Calculations on a C atom (in a molecule with no bond to the surface; bonded to H and 2 C; one of 2 alike) of intact adsorbed Pd(acac)2 on α-cristobalite SiO2(101) with 4.9 single silanols per nm² (coverage 0.61 per nm²) with PBEsol ΔSCF on r2SCAN+rVV10 geometries (remark: its lab check passed, but had no case like this) yield an E_B(C 1s) (adsorbate-free surface E_vac = 0, calibrated to one experimental line) of 290.06 eV.

Calculations on a C atom (bonded to 3 H and O) of intact adsorbed MeOH on bare a-HfO2 (coverage 0.84 per nm²) with r2SCAN ΔSCF on r2SCAN+rVV10 geometries (remark: its lab check passed, but had no case like this; one small patch, and a learned potential made the glass; at best metastable, as a reacted form is lower) yield an E_B(C 1s) (adsorbate-free surface E_vac = 0, calibrated to one experimental line) of 292.16 eV.

Calculations on a C atom (bonded to N and 3 C) of intact adsorbed Ta(NtBu)(NEt2)3 on adsorbate-free Ir(111) (coverage 0.63 per nm²) with RPBE ΔSCF on r2SCAN+rVV10 geometries (remark: its lab check passed, but had no case like this) yield a C 1s core-level binding energy (CLBE, Fermi-level reference, aligned to one measured peak) of 285.79 eV.

With r2SCAN ΔSCF on r2SCAN+rVV10 geometries, we obtain for a C atom (bonded to H and 2 C, and to W of the surface; C-C 1.47 to 1.49 Å, C-surface W 2.11 Å) of intact adsorbed Mo(C6H6)2 on adsorbate-free W(110) (coverage 0.88 per nm²) (remark: its lab check passed, but had no case like this; partly dissociated, with a bond stretched by over 18%) a C 1s core-level binding energy (CLBE, Fermi-level reference, aligned to one measured peak) of 283.95 eV.

With PBEsol ΔSCF on r2SCAN+rVV10 geometries, we obtain for a C atom (in C5H5Ru; bonded to H, 2 C and Ru; one of 5 alike) of the adsorbed product of the step RuCp2 → Ru(C5H5)* + C5H5* on adsorbate-free Al(111) (coverage 0.91 per nm²) (remark: its lab check passed, but had no case like this; the product may have lower forms) a C 1s core-level binding energy (CLBE, Fermi-level reference, aligned to one measured peak) of 284.76 eV.

With r2SCAN ΔSCF on r2SCAN+rVV10 geometries, we obtain for a C atom (bonded to H, N and C; one of 2 alike) of intact adsorbed pyridine on fluorine-terminated anatase TiO2(101) (5.2 terminal F/nm², 5.2 bridging F/nm²) (coverage 0.86 per nm²) (remark: its lab check passed, but had no case like this) an E_B(C 1s) (adsorbate-free surface E_vac = 0, calibrated to one experimental line) of 292.14 eV.

With PBEsol ΔSCF on r2SCAN+rVV10 geometries, we obtain for a C atom (bonded to H, 2 C and Ru; one of 6 alike) of intact adsorbed Ru(EtCp)2 on distorted, bare (100) slab of cubic TaN (coverage 0.65 per nm²) (remark: its lab check passed, but had no case like this; the thin slab distorts; the surface is metastable, as it has a lower form; a lower magnetic state wasn't used; partly dissociated, with a bond stretched by over 18%; the slab is probably too thin, so it may be 0.4 eV off; a bond of the surface opens; a charge-transfer final state, so the main line may lie higher) a C 1s core-level binding energy (CLBE, Fermi-level reference, aligned to one measured peak) of 284.61 eV.

Calculations on a C atom (in C4H10AlO; bonded to H, O and 2 C) of the adsorbed product of the step AlMe2(OiPr) → AlMe(OiPr)* + Me* on bare Pt(111) (coverage 0.94 per nm²) with RPBE ΔSCF on r2SCAN+rVV10 geometries (remark: its lab check passed, but had no case like this; the program warned about the relaxation's electronic state; the product may have lower forms) yield a C 1s core-level binding energy (CLBE, Fermi-level reference, aligned to one measured peak) of 285.44 eV.

Calculations on a C atom (in C16H41HfN4, which has no bond to the surface; bonded to 3 H and C; one of 8 alike) of reacted Hf(NEt2)4 (turned into C16H41HfN4 (with H from the slab, with no bond to the surface)) on Ru(0001) with 1 ML of H in fcc sites (coverage 0.63 per nm²) with r2SCAN ΔSCF on r2SCAN+rVV10 geometries (remark: its lab check passed, but had no case like this; other products may be lower; the hole is probably overscreened in this small cell) yield a C 1s core-level binding energy (CLBE, Fermi-level reference, aligned to one measured peak) of 285.23 eV.

With RPBE ΔSCF on r2SCAN+rVV10 geometries, we obtain for a C atom (bonded to 2 H, C and S) of intact adsorbed BuSH on clean (010) face of orthorhombic NiSi (Pnma, shortest axis b) (coverage 0.89 per nm²) (remark: its lab check passed, but had no case like this; the thin slab distorts; the surface is metastable, as it has a lower form; at best metastable, as a reacted form is lower) a C 1s core-level binding energy (CLBE, Fermi-level reference, aligned to one measured peak) of 285.38 eV.

With r2SCAN ΔSCF on r2SCAN+rVV10 geometries, we obtain for a C atom (bonded to 3 H and N; C-N 1.46 Å; one of 2 alike) of intact adsorbed Hf(NEtMe)4 on amorphous InGaZnO4 with 6.9 OH per nm² (coverage 0.43 per nm²) (remark: its lab check passed, but had no case like this; one small patch, and a learned potential made the glass; the surface is metastable, as it has a lower form; at best metastable, as a reacted form is lower) an E_B(C 1s) (adsorbate-free surface E_vac = 0, calibrated to one experimental line) of 289.84 eV.

With r2SCAN ΔSCF on r2SCAN+rVV10 geometries, we obtain for a C atom (bonded to 3 H and C; one of 4 alike) of intact adsorbed Zr(NEtMe)4 on clean m-ZrO2(-111) (coverage 0.75 per nm²) (remark: its lab check passed, but had no case like this) an E_B(C 1s) (adsorbate-free surface E_vac = 0, calibrated to one experimental line) of 289.73 eV.

With PBEsol ΔSCF on r2SCAN+rVV10 geometries, we obtain for a C atom (in C2H5; bonded to 2 H and C, and to Zn of the surface) of the adsorbed product of the step ZnEt2 → ZnEt* + Et* on bare w-ZnO(10-10) (coverage 0.75 per nm²) (remark: its lab check passed, but had no case like this; the product may have lower forms) an E_B(C 1s) (adsorbate-free surface E_vac = 0, calibrated to one experimental line) of 288.35 eV.

With PBEsol ΔSCF on r2SCAN+rVV10 geometries, we obtain for a C atom (bonded to 3 H and O; one of 2 alike) of intact adsorbed SiMe2(OMe)2 on adsorbate-free Cu(111) (coverage 1.14 per nm²) (remark: its lab check passed, but had no case like this; the hole is probably overscreened in this small cell) a C 1s core-level binding energy (CLBE, Fermi-level reference, aligned to one measured peak) of 286.54 eV.

Calculations on a C atom (in C5O5W; bonded to O and W; one of 5 alike) of the adsorbed product of the step W(CO)6 → W(CO)5* + CO* on bare TiN(100) (coverage 0.86 per nm²) with PBEsol ΔSCF on r2SCAN+rVV10 geometries (remark: its lab check passed, but had no case like this; the program warned about the relaxation's electronic state; the product may have lower forms) yield a C 1s core-level binding energy (CLBE, Fermi-level reference, aligned to one measured peak) of 285.77 eV.

With HSE06 ΔSCF on r2SCAN+rVV10 geometries, we obtain for a C atom (bonded to H, N and C, and to C of the surface) of intact adsorbed pyridine on bare diamond(100), with symmetric dimers (2×1) (coverage 0.99 per nm²) an E_B(C 1s) (adsorbate-free surface E_vac = 0, calibrated to one experimental line) of 291.00 eV and a ΔBE(C 1s) vs. the substrate peak of 0.00 eV.